First-principles data

With r²SCAN, we obtain for KNa2O9P3 (#2) (T = 300 K) a wavenumber below which vibrational modes carry 50% of the heat current of 45 cm^-1 and a wavenumber below which vibrational modes carry 90% of the heat current of 130 cm^-1.
Calculations on AgAsCaO4 (#63) (T = 300 K) with r²SCAN yield a wavenumber below which vibrational modes carry 50% of the heat current of 63 cm^-1 and a wavenumber below which vibrational modes carry 90% of the heat current of 210 cm^-1.
Calculations on Li16Nb2ON8 (R-3) (at 300 K) with r²SCAN yield a wavenumber below which vibrational modes carry 50% of the heat current of 92 cm^-1 and a wavenumber below which vibrational modes carry 90% of the heat current of 168 cm^-1.
Calculations on Cu2InBS4 (I-4) (at 300 K) with r²SCAN yield a wavenumber below which vibrational modes carry 50% of the heat current of 48 cm^-1 and a wavenumber below which vibrational modes carry 90% of the heat current of 69 cm^-1.
With r²SCAN, we obtain for Y2WO6 (yttrium oxytungstate) (#19) (T = 300 K) a wavenumber below which vibrational modes carry 50% of the heat current of 49 cm^-1 and a wavenumber below which vibrational modes carry 90% of the heat current of 109 cm^-1.
With r²SCAN, we obtain for CrN2 (P-6m2) (at 300 K) a wavenumber below which vibrational modes carry 50% of the heat current of 210 cm^-1 and a wavenumber below which vibrational modes carry 90% of the heat current of 374 cm^-1.
With r²SCAN, we obtain for Li2WO3(TeO3) (P21/c) (at 300 K) a wavenumber below which vibrational modes carry 50% of the heat current of 43 cm^-1 and a wavenumber below which vibrational modes carry 90% of the heat current of 117 cm^-1.
With r²SCAN, we obtain for SrTeO3 (strontium tellurite) (#14) (T = 600 K) a wavenumber below which vibrational modes carry 50% of the heat current of 41 cm^-1 and a wavenumber below which vibrational modes carry 90% of the heat current of 128 cm^-1.